{"formula": "amorphous SiO2 with 4.1 OH/nm²", "case": "band of the skeletal bend at CH bonded to two C and Hf (mixed with the bend of CH bonded to two C and Hf; skeletal bend at Hf bonded to five C, N and two O; 2 modes per cell) at the reacting site after the step O-H* + O-Hf(C5H5)(NMe2)2* → (O)2Hf(C5H5)(NMe2)* + HNMe2 (earlier: HfCp(NMe2)3 binds at O-H and loses NMe2 as HNMe2), 1.5 nm² surface cell", "xc": "r2SCAN+rVV10", "remark": "not checked against measurements; one small patch, and a learned potential made the glass; the product may have lower forms", "absolute IR intensity A per cell (E-field perpendicular to the surface) [km/mol]": 0.2}
{"formula": "β-Si3N4(0001) with 6.0 NH2/nm² and 6.0 NH/nm²", "case": "band of the antisymmetric N-H stretch of weakly hydrogen-bonded NH2 bonded to Hf and Si (one mode per cell) at the reacting site before the step N-HfCl3* + NH3 → N-HfCl2(NH2)* + HCl (earlier: HfCl4 binds at N-H and loses Cl as HCl), 1.5 nm² surface cell", "xc": "r2SCAN+rVV10", "remark": "not checked against measurements", "absolute IR intensity A per cell (E-field perpendicular to the surface) [km/mol]": 10}
{"formula": "hydroxylated monoclinic HfO2(-111), with 2.3 terminal OH, 2.3 bridging OH and 2.3 H2O per nm²", "case": "band of the Hf-O stretch of OH bonded to Hf (3 modes per cell), 1.3 nm² cell", "xc": "r2SCAN+rVV10", "remark": "not checked against measurements; less sure, as it couples to atoms that were held", "absolute IR intensity A per cell (E-field perpendicular to the surface) [km/mol]": 49}
{"formula": "H/Si(001)-(2×1) (fully covered apart from the reacting sites)", "case": "band of the antisymmetric Ge-H stretch of GeH3 bonded to Ge (2 modes per cell) at the reacting site before the step GeH3* → GeH* + H2(g) (at the two atoms of one dimer (Ge-GeH3 and Ge-H)), 2.4 nm² surface cell", "xc": "DFT (PBEsol)", "remark": "not checked against measurements", "absolute IR intensity A per cell (E-field perpendicular to the surface) [km/mol]": 9.9}